orthorhombic Al$_2$NiSc (Cmcm), at the r2SCAN equilibrium geometry, lattice constants ordered a < c < b / DFT (r2SCAN) / average Fermi velocity: 5.38 ×10⁵ m/s
polar orthorhombic (Pca21) HfO$_2$, (011)-oriented film, ε = -2% (biaxial), monodomain, x1 along the long cell axis, x3 along P referenced to fluorite / r²SCAN+rVV10 (remark: not checked against measurements) / elastic stiffness coefficient c11 (Voigt notation): 473 GPa / elastic stiffness coefficient c22 (Voigt notation): 452 GPa / elastic stiffness coefficient c33 (Voigt notation): 423 GPa / elastic stiffness coefficient c23 (Voigt notation): 151 GPa / elastic stiffness coefficient c13 (Voigt notation): 148 GPa / elastic stiffness coefficient c12 (Voigt notation): 193 GPa
4H-SiC(0001) with an overlayer of Al$_2$O$_3$, C dangling bond (backed by three Si) (charge 0; spin moment 1 μB; 1.1 Å into the 4H-SiC from the interface at the C face (000-1) of 4H-SiC; nearest its centre are C at 0.0 Å, Si at 1.8 Å and Si at 1.8 Å) in a stack / PBEsol on HSE06 geometries (remark: atoms' shifts narrowly missed their lab check; one small model of the interface) / initial-state C 1s BE with the defect minus that without it, for one atom 0.0 Å from the defect center: 0.47 eV / mean initial-state Si 2p core-electron binding energy shift (ΔCEBE) induced by the defect on 2 atoms lying 1.8 Å from its centre: -0.05 eV / initial-state Si 2p BE with the defect minus that without it, for one atom 1.9 Å from the defect center: -0.01 eV / defect-induced C 1s core-level binding energy shift (initial-state approximation, single atom at 2.9 Å from the defect centre, lower-valued of 2 groups there): 0.04 eV / mean initial-state C 1s core-level shift (CLS) in binding energy due to the defect for 2 atoms at 2.9 Å from its centre (higher in value of 2 inequivalent sets there): 0.10 eV / mean initial-state C 1s core-electron binding energy shift (ΔCEBE) induced by the defect on 2 atoms lying 3.0 Å from its centre: -0.02 eV
periclase (MgO), F on the O site, q = +1, no scattering by free electrons or holes / HSE06 (partly with r²SCAN force constants) + T-matrix and Boltzmann transport (remark: the same calculation in r2SCAN missed its lab check on dopants that give free carriers; the defect's scattering is probably a little low) / κ$_{ph}$ (T = 300 K, n$_{def}$ = 1 × 10¹⁷ cm⁻³): 54.9 W m⁻¹ K⁻¹ / k$_L$ (300 K, defect conc. 1e18 cm⁻³): 54.8 W m⁻¹ K⁻¹ / κ$_{lat}$(300 K) at a defect concentration of 1×10¹⁹ cm⁻³: 54.2 W m⁻¹ K⁻¹ / phononic thermal conductivity at 300 K with 1 × 10²⁰ defects per cubic centimeter: 50.0 W m⁻¹ K⁻¹ / phonon thermal conductivity at 300 K and a defect density of 1 × 10²¹ cm⁻³: 35.2 W m⁻¹ K⁻¹
bare amorphous InGaZnO4, C atom (in C6H15InN; bonded to 2 H, N and C) of reacted (3-dimethylaminopropyl)dimethylindium (split into C6H15InN (on O) and CH3 (on In)), coverage 0.86 per nm² / HSE06 ΔSCF on r²SCAN+rVV10 geometries (remark: its lab check passed, but had no case like this; one small patch, and a learned potential made the glass; other products may be lower) / carbon 1s ionisation energy referred to the adsorbate-free surface's vacuum level after calibration against a single measured line: 291.54 eV
β-Si$_3$N$_4$(0001) with surface group densities of 6.0 nm⁻² (OH) and 6.0 nm⁻² (NH), tetrakis(ethylmethylamido)hafnium adsorbed, 1.50 nm² surface unit cell / r²SCAN+rVV10 (remark: the slab has a lower form) / adsorption-induced change in cell dipole moment, positive with the positive end outward: 0.75 e Å / zero-point vibrational energy correction to E$_{ads}$: 0.03 eV / entropy change upon adsorption within the harmonic approximation, T = 250 °C, p = 1 bar: -238 J/(mol K)
(101) surface of α-cristobalite SiO$_2$ with 4.9 Q³ silanols per nm², reaction O-H* + SiH3(NSi2H6) → O-SiH2(NSi2H6)* + H2 (first ligand exchange), 1.63 nm² surface cell / transition-state theory on HSE06-D3(BJ)//r²SCAN+rVV10 with a CCSD(T) cluster correction (remark: r2SCAN+rVV10 missed its lab check on barriers) / log10 k for the surface reaction of the adsorbed reactant (k in s⁻¹, 300 °C): -2.4 / log10 k for the surface reaction of the adsorbed reactant (k in s⁻¹, 400 °C): -0.4
zinc-blende ZnS(110), with one H2S for each top Zn, a third of them split into SH and H, surface Zn atom (bonded to 4 S; 2.0 Å below the surface's top heavy atom; one of 6 alike) / r²SCAN ΔSCF on r²SCAN+rVV10 geometries (remark: its lab check passed, but had no case like this; the surface is metastable, as it has a lower form) / binding energy offset of the zinc 2p3/2 photoemission peak from the substrate's own peak: 0.08 eV / initial-state term of ΔE$_B$(Zn 2p3/2) relative to the substrate line: -0.08 eV / final-state contribution to the Zn 2p3/2 core-level shift relative to the substrate peak: 0.16 eV